Simulation summary

r2SCAN gives Mn2CoAl intermetallic (space group F-43m, No. 216) a mean energy of a set of vacancies of 1.24 eV.
r2SCAN gives A15 Mo3Si (space group Pm-3n) a mean energy of a set of vacancies of 2.41 eV.
r2SCAN gives iron cobalt germanide (Fe5Co6Ge) (space group Immm, No. 71) a mean energy of a set of vacancies of 1.46 eV.
r2SCAN gives A15 Zr3Au (space group Pm-3n, No. 223) a mean energy of a set of vacancies of 2.42 eV.
r²SCAN+rVV10 gives Ca3Pd2Bi3 (space group Cmcm) a mean energy of a set of vacancies of 1.00 eV.
r2SCAN predicts that MnNi3Ga intermetallic (space group C2/c, No. 15) has a mean energy of a set of vacancies of 1.32 eV.
r2SCAN predicts that B33 ZrPd has a mean energy of a set of vacancies of 2.17 eV.
r2SCAN gives Pr2CuGa3 (space group P3m1) a mean energy of a set of vacancies of 1.75 eV.